{"compound": "otherwise hydrogen-terminated Si(110) surface", "system": "band of the bend of GeH bonded to two Ge (one mode per cell) at the reacting site after the step GeH3* → GeH* + H2(g) (at two bonded surface atoms (Ge-GeH3 and Ge-H)), cell covering 1.3 square nanometres", "method": "PBEsol", "remark": "not checked against measurements; the product may have lower forms; rough, from few k-points", "infrared intensity (per cell, summed over both in-plane directions) [km/mol]": 250}
{"compound": "amorphous SiO2 with 4.1 OH per nm²", "system": "band of the Si-O stretch of OH bonded to Si (mixed with the motion of the slab's own bonds; the higher in wavenumber of 2 such; one mode per cell) at the reacting site before the step O-H* + Si(nPr)Cl3 → O-Si(nPr)Cl2* + HCl, 1.5 nm² cell", "method": "PBEsol", "remark": "not checked against measurements; one small patch, and a learned potential made the glass", "infrared intensity (per cell, field normal to the surface) [km/mol]": 52}
{"compound": "NH₂/NH-terminated β-Si₃N₄(0001) (6.0 NH₂ nm⁻², 6.0 NH nm⁻²)", "system": "band of the scissor of NH2 bonded to Si (6 modes per cell) at the reacting site after the step N-MoF5* + N2H4 → N-MoF4(NHNH2)* + HF (earlier: MoF6 binds at N-H and loses F as HF; one surface proton had also moved), cell covering 1.5 square nanometres", "method": "rev-vdW-DF2", "remark": "not checked against measurements; the product may have lower forms", "infrared intensity (per cell, field normal to the surface) [km/mol]": 110}
{"compound": "hydroxylated monoclinic HfO2(-111), with 2.3 terminal OH and 2.3 bridging OH per nm²", "system": "band of the O-H stretch of hydrogen-bonded OH bonded to two Hf (3 modes per cell) at the reacting site before the step O-H* + HfI4 → O-HfI3* + HI, 1.3 nm² cell", "method": "rev-vdW-DF2", "remark": "not checked against measurements", "infrared intensity (per cell, field normal to the surface) [km/mol]": 110}
{"compound": "Ge(100)-(2×1), with one OH and one H on each dimer, and every OH on the same side of the row", "system": "band of the bend of OH bonded to Ge and Hf (the lower in wavenumber of 2 such; one mode per cell) at the reacting site after the step O-H* + HfCl4 → O-HfCl3* + HCl, 1.3 nm² cell", "method": "r2SCAN+rVV10", "remark": "not checked against measurements; this method's intensities are noisy on Si and Ge, and weak ones by twofold or more; the product may have lower forms", "infrared intensity (per cell, field normal to the surface) [km/mol]": 1.5}
{"compound": "pristine Cu(111) slab", "system": "band of the symmetric C-H stretch of CH2 bonded to C and S (one mode per cell) at the reacting site after the step EtSH → SEt* + H* (EtSH dissociates at a bond to H), cell covering 0.9 square nanometres", "method": "r2SCAN+rVV10", "remark": "not checked against measurements; the product may have lower forms", "infrared intensity (per cell, field normal to the surface) [km/mol]": 0.0}
{"compound": "saturated AlN(101̄0) with one Al–NH₂ bond per topmost Al and one N–H bond per topmost N", "system": "band of the antisymmetric Si-C stretch of CH3 bonded to Si (mixed with the rock of CH3 bonded to Si; one mode per cell) at the reacting site after the step N-H* + SiMe3(NMe2) → N-SiMe3* + HNMe2, cell covering 0.9 square nanometres", "method": "r2SCAN+rVV10", "remark": "not checked against measurements; the product may have lower forms", "infrared intensity (per cell, field normal to the surface) [km/mol]": 0.6}
{"compound": "pristine Ru(0001) slab", "system": "band of the umbrella of CH3 bonded to Si (one mode per cell) at the reacting site before the step Cl* + SiMe3* → SiMe3Cl (earlier: SiMe3Cl dissociates at its bond to Cl), cell covering 1.0 square nanometres", "method": "r2SCAN+rVV10", "remark": "not checked against measurements", "infrared intensity (per cell, field normal to the surface) [km/mol]": 0.1}
{"compound": "hydroxylated α-Al2O3(0001), with 15.3 bridging OH per nm²", "system": "band of the O-H stretch of OH bonded to two Al (the higher in wavenumber of 2 such; 3 modes per cell) at the reacting site before the step O-H* + SiMe3(NMe2) → O-SiMe3* + HNMe2, 1.4 nm² cell", "method": "PBEsol", "remark": "not checked against measurements", "infrared intensity (per cell, field normal to the surface) [km/mol]": 35}
{"compound": "fluorinated wurtzite ZnO(10-10), with 11.9 F per nm²", "system": "band of the antisymmetric Zn-F stretch of F bonded to three Zn (mixed with the skeletal bend at Zn bonded to four F and O; skeletal bend at Zn bonded to two F and two O; 12 modes per cell), cell covering 1.3 square nanometres", "method": "PBEsol", "remark": "not checked against measurements; less sure, as it couples to atoms that were held; rough, from few k-points", "infrared intensity (per cell, summed over both in-plane directions) [km/mol]": 1200}